DFT results

Zr3Cu4Si2(0001) surface (P-62m, No. 189), outermost layer Cu3Si2, subsurface Zr3Cu and, on the other side, outermost layer Zr3Cu, subsurface Cu3Si2 by DFT-r2SCAN → average surface energy 2.39 J/m^2, half the trace of the mean surface stress tensor (tensile positive) 1.4 N/m